CaSc2Pd4Zn [R-3m] by r2SCAN -> elastic stiffness C11 145 GPa, elastic stiffness C12 81.4 GPa, elastic stiffness C13 51.7 GPa, elastic stiffness C33 53.6 GPa, elastic stiffness C44 23.1 GPa, elastic stiffness C14 -5.1 GPa
AgFeF5 [C2/c] by r²SCAN+U -> critical temperature for antiferromagnetic order 368 K, mean-field critical temperature 586 K, Weiss temperature -396 K, spin-wave bandwidth 255 meV, fastest spin-wave speed 27 km s⁻¹, minimum magnon velocity v_min 9.0 km s⁻¹
Li1 Mn2 O8 P2 [P2_1, No. 4] by r²SCAN+U -> effective mass of holes in the c direction 1.3 m_0
Ta2PtSe4S2 [C2/m] by r²SCAN+rVV10 -> DOS-weighted average of E − E_F over occupied S 3p states -3.81 eV